First-principles data

crystal; symmetry; case; method; remark; result
NaAgO; I4/mmm; -; WC; doubtful: it includes the strain energy of another functional's geometry; formation energy -0.8 eV per atom
Ge4SSe2Te; Pm; -; LDA; -; hole mass (harmonic mean over directions) 0.470 m_e
Al2SeS; R3m; at 3 GPa; PBE+D3(BJ); -; "lattice constant a 3.580 Å; lattice constant c 45.94 Å; density 3.224 g/cm³; mean distance to the nearest neighbour 2.357 Å; shortest distance from Se to its first shell of neighbours 2.402 Å; longest distance from Se to its first shell of neighbours 2.403 Å"
GeSi3O8; C2/m; -; LDA; -; electron effective mass 0.49 electron masses
tantalum molybdenum sulfide TaMo3S8; Pmm2; -; PBE+D3(BJ); -; formation energy -1.0 eV per atom
Rb2WCl6; Fm-3m; -; PBE; -; bulk modulus 11 GPa
niobium titanium oxide NbTi2O6; P-3m1; -; PBE; -; magnetic moment 0.1 μB per atom
La2ZnTi3O10; I-4m2; +1.6% biaxial strain in the (110) plane, other dimensions held; PET-OMAD-S (machine-learned potential); -; "energy relative to the unstrained cell 5.778 meV/atom; mean in-plane stress, positive in tension 4.589 GPa"
Ga2PAs; Pmn2_1; +2% biaxial strain in the (001) plane, other dimensions held; MACE-MPA-0 (machine-learned potential); -; "energy relative to the unstrained cell 8.698 meV/atom; mean in-plane stress, positive in tension 2.978 GPa"
zirconium titanium oxide ZrTi3O8; P1; -1% biaxial strain in the (001) plane; PBE; -; electron effective mass 0.74 electron masses
Sn4S7Se; R3m; -; mBJ; -; hole mass (harmonic mean over directions) 1.061 m_e
Mg2Hg3O5; Imm2; -; PBEsol; -; calculated smallest direct gap 0.282 eV